Calculated properties

Formula; Theory; Remark; Segregation energy from its most stable site in bulk Al (negative if bound) [eV]
H diffusion along the Σ11 (113)[1-10] symmetric tilt grain boundary in fcc Al; DFT (PBEsol); the same calculation in r2SCAN missed its lab check; -0.15